| compound | system | method | remark | ¹⁷O quadrupole coupling constant (C_Q) [MHz] |
|---|---|---|---|---|
| a-InGaZnO<sub>4</sub> at a low density of 4.75 g/cm³ | O atom (bonded to 2 In and 1 Ga; to 1 In, 1 Ga and 1 Zn without the defect; 3.49 Å from the defect) at interstitial H (charge +1; as a hydroxyl; nearest metals Ga at 2.5 Å, Ga at 2.7 Å, In at 2.8 Å, Ga at 3.3 Å and Ga at 3.9 Å) | LAK on r2SCAN geometries | such values missed their lab check; a learned potential made the glass; includes a lasting rearrangement of the glass | -4.56 |
| amorphous In-Ga-Zn oxide (In:Ga:Zn = 5:1:6) | O atom (bonded to 1 In and 3 Zn; 3.05 Å from the defect) at interstitial H (charge +1; as a hydroxyl; nearest metals Zn at 2.4 Å, Zn at 2.6 Å, In at 2.7 Å, In at 2.9 Å and Zn at 3.0 Å) | LAK on r2SCAN geometries | such values missed their lab check; a learned potential made the glass; the sign means little, as η is near 1 | -1.40 |